GaInSeTi6 (space group F-43m) | DFT-r2SCAN | formation energy referenced to the Fm-3m phases of Ti6Ga2Se and Ti6In2Se: 5.903 meV per atom